Simulation summary

Compound & System & Functional & Remark & IAO partial charge on Si in the ground state [e] \\
\hline
nitrided SiO2 on Si(001) & Si atom (bonded to 3 O at 1.61 to 1.63 Å and 1 N at 1.72 Å; 0.9 Å into the amorphous SiO2 from the interface) in a stack & HSE & one small model of the interface & 1.75 \\